Computed values

## orthorhombic Ti3O [Cmmm, #65]
DFT (r2SCAN) results
remark: without LO-TO splitting
maximum zone-center phonon frequency (no LO-TO splitting): 596 1/cm

## tetragonal Zn4TiSc3 [P4/mmm, #123]
AM05 results
density of electronic states g(E) within roughly 0.2 eV on either side of the Fermi level: 0.979 states/eV per atom

## monoclinic SrGe2I6 [C2/m, #12]
rVV10 results
calculated minimum direct band gap: 2.301 eV

## orthorhombic BiGa2SbO8 [Immm, #71], with the lattice vectors of Al2BiSbO8
TASK results
calculated band-gap energy: 1.5 eV

## InBP2 [R3m]
DFT-PBEsol results
C33: 243.1 GPa
C44: 41.24 GPa
VRH Poisson's ratio: 0.288
hardness (Vickers, empirical estimate): 6.449 GPa
polycrystalline longitudinal elastic wave velocity v_l: 5.731 km/s
S-wave velocity of the polycrystalline material: 3.129 km/s

## AgCd2AlS4 [I-42m]
r2SCAN+D4 results
V/N: 23 Å^3/atom

## tetragonal HgF [I4/mmm, #139], pressure: 8 GPa
HSE06+D3 results
unit cell dimension a: 3.420 Å
lattice parameter c: 11.10 Å
ρ: 11.23 g cm⁻³
ΔV/V: -15.41 %
expt.: HgF (I4/mmm) at ambient pressure: a = 3.673, c = 10.884 Å, density = 8.73 g/cm³ (given as specific gravity)

## rhombohedral Zn2CdMgTe4 [R3m, #160]
PET-MAD-S 1.6 (machine-learned potential) results
V/N: 31 Å^3/atom

## monoclinic Sn2Cd2P3Sb [C2, #5], (010) in-plane biaxial strain of +4.5%
DFT (r2SCAN) results
remark: without LO-TO splitting
maximum zone-center phonon frequency (no LO-TO splitting): 304 1/cm

## tetragonal SnCd4Te5 [I4/mmm, #139]
MACE-MPA-0 (machine-learned potential) results
arithmetic mean of the Voigt and Reuss shear moduli: 19.10 GPa
polycrystalline Young's modulus (Hill): 49.71 GPa
C11: 65.61 GPa
C12: 32.41 GPa
C13: 26.92 GPa
C33: 71.78 GPa

## Ba2Cu3AgO4 [C2/m], at 3 GPa
PET-OMat-S (machine-learned potential) results
V/N: 17 Å^3/atom

## monoclinic Tl2Na2Se5S [Cm, #8]
DFT-PBEsol results
average distance between each S atom and its closest neighbour: 2.295 Å
average distance between each Se atom and its closest neighbour: 2.379 Å

## tetragonal Al2PtTi [P4/mmm, #123]
HSEsol results
density of electronic states g(E) within roughly 0.2 eV on either side of the Fermi level: 0.283 states/eV per atom
average electron speed at the Fermi level: 4.971 10⁵ m/s

## orthorhombic Ti2ZrN [Cmmm, #65]
hybrid DFT (HSE06) results
calculated band-gap energy: 0.0 eV

## W2SiP [P4mm]
DFT (LDA) results
heat of formation: -0.4 eV per atom

## orthorhombic BaS3 [Aea2, #41]
r2SCAN+D3(BJ) results
one-third of the trace of the high-frequency dielectric tensor: 4.529
long-wavelength index of refraction (isotropic average): 2.128

## AgCu3Ga2 [P3m1]
PET-OMat-S (machine-learned potential) results
heat of formation: 0.0 eV per atom

## wurtzite ZnS [P63mc], +1% biaxial strain in the (10-10) plane
DFT-PBEsol results
minimum optical phonon frequency ω_min at the Γ point (imaginary modes negative): 71.49 1/cm
κ_l,avg (300 K): 38.36 W/m-K
300 K lattice thermal conductivity (LTC) transverse to the c axis: 37.61 W/m-K
c-axis phonon thermal conductivity κ_ph at T = 300 K: 39.86 W/m-K
average lattice thermal conductivity of the isotopically pure crystal at 300 K: 42.81 W/m-K
expt.: unstrained ZnS (F-43m): thermal conductivity = 27 W/(m K) (m-ZnS grade); unstrained ZnS (cubic, F-43m): thermal conductivity = 26.6 W/(m K) (single crystal, 298 K); unstrained ZnS (wurtzite, P63mc): thermal conductivity = 27 W/(m K) (in the basal plane)

## hexagonal YSi2 [P6/mmm, #191], +2.4% uniaxial strain parallel to [1-100]
DFT (LDA) results
density of electronic states g(E) within roughly 0.2 eV on either side of the Fermi level: 0.533 states/eV per atom
average electron speed at the Fermi level: 7.001 10⁵ m/s
uniaxial tensile stress (negative in compression): -1.722 GPa

## AgLa2C3O9F [P-6m2]
DFT (r2SCAN) results
heat of formation: -2.3 eV per atom

## hexagonal AlNaAsH [P63mc, #186], +1% uniaxial strain parallel to [11-20]
DFT (r2SCAN) results
remark: without LO-TO splitting
maximum zone-center phonon frequency (no LO-TO splitting): 1676 1/cm

## monoclinic Mo2ZrO8 [C2/m, #12]
rVV10 results
minimum optical phonon frequency ω_min at the Γ point (imaginary modes negative): 66.31 1/cm

## Hf2TiSiO8 [I-4m2], at 3 GPa
DFT-PBEsol results
remark: without LO-TO splitting
maximum zone-center phonon frequency (no LO-TO splitting): 970 1/cm

## rhombohedral B4PAs2Sb [R3m, #160]
DFT (r2SCAN) results
remark: without LO-TO splitting
maximum zone-center phonon frequency (no LO-TO splitting): 781 1/cm

## trigonal TlPbCsCl6 [P312, #149], +2% equibiaxial strain in (11-20), other strain components zero
DFT (r2SCAN) results
remark: without LO-TO splitting
maximum zone-center phonon frequency (no LO-TO splitting): 235 1/cm

## Ba2IrCu [R3m]
optB88-vdW results
V/N: 35 Å^3/atom

## monoclinic Au3K2RbCs3Cl3 [Cm, #8]
DFT-PBEsol results
S-wave velocity of the polycrystalline material: 1.158 km/s
θ_D from the mean sound velocity: 113.9 K

## tetragonal CuScOS [P4/nmm, #129], pressure: 5 GPa
hybrid DFT (HSE06) results
calculated minimum direct band gap: 2.866 eV

## TiRhCuSi2 [I-4m2]
revTPSS results
density of electronic states g(E) within roughly 0.2 eV on either side of the Fermi level: 0.419 states/eV per atom

## trigonal Al5InAs4P2 [P3m1, #156]
PET-OMAD-S (machine-learned potential) results
C44: 29.10 GPa
VRH Poisson's ratio: 0.287
hardness (Vickers, empirical estimate): 5.273 GPa
polycrystalline longitudinal elastic wave velocity v_l: 5.625 km/s
S-wave velocity of the polycrystalline material: 3.073 km/s
θ_D from the mean sound velocity: 359.4 K

## trigonal Al2Hf3ZrC2 [P3m1, #156]
r2SCAN+rVV10 results
calculated band-gap energy: 0.0 eV

## monoclinic ZrS2Br2 [C2/m, #12], +2% equibiaxial strain in (001), other strain components zero
HSE06+D3 results
calculated minimum direct band gap: 2.416 eV
E_strained − E_unstrained: 5.152 meV atom⁻¹
direction-averaged in-plane stress σ_ip (positive for tension): 1.561 GPa